Simulation summary

Within r2SCAN+rVV10, InMoS₂ (P6₃/mmc, no. 194) is found to have a shortest Mo–S distance of 2.42 Å and a NN In–In separation of 3.18 Å.